Formula	Space group	System	Functional	Result
CrF₆InSn	No. 143	nanosheet, 1 layer	rev-vdW-DF2	mean NN distance 1.999 Å; thickness between the outermost atoms 3.660 Å; cell parameter a 5.817 Å
GeLaSeY(112̄0)	No. 160	8.4 Å film	r2SCAN	mean NN distance 2.848 Å; distance between the top and bottom atomic planes of the slab 6.499 Å; minimum interatomic distance 2.762 Å
Cu₂O₂S₂Sr₂Zn(100)	No. 139	7.9 Å film	HSE06	mean NN distance 2.238 Å; distance between the top and bottom atomic planes of the slab 6.906 Å; minimum interatomic distance 1.999 Å
TiMo2NbC4	C2/m	(010) surface, 4.6 Å film	r2SCAN	mean NN distance 2.070 Å; distance between the top and bottom atomic planes of the slab 3.204 Å; minimum interatomic distance 2.023 Å